Simulation summary

hexagonal BaSn₂ (P6₃mc)
functional: DFT (r2SCAN)
magnetic moment: 0.0 μB per atom

monoclinic BaCuP₇ (P2₁)
functional: DFT (r2SCAN)
magnetic moment: 0.0 μB per atom

RbBr2Cl (P4/mmm)
functional: DFT (r2SCAN)
magnetic moment: 0.0 μB per atom

iridium
functional: DFT (PBE)
magnetic moment: 0.0 μB per atom

hexagonal Li₃Mn₃SiAs₂ (P6̄2m)
functional: DFT (r2SCAN)
magnetic moment: 0.0 μB per atom

trigonal Co₂Si₂O₇ (P3̄1m)
functional: DFT (r2SCAN)
magnetic moment: 0.0 μB per atom

rhombohedral K₂PdI₃Br₃ (R3m)
functional: DFT (r2SCAN)
magnetic moment: 0.0 μB per atom

K2Ba3Se3S3 (Pmm2)
functional: r2SCAN+rVV10
magnetic moment: 0.0 μB per atom